## amorphous-phase InGaZnO4, O atom (bonded to 1 In, 1 Ga and 2 Zn at 1.97 to 2.21 Å), undefected host, quenched structure no. 6
HSE06 on r2SCAN geometries results
remark: such values missed their lab check; a learned potential made the glass
¹⁷O NMR quadrupolar coupling parameter C_Q: 1.48 MHz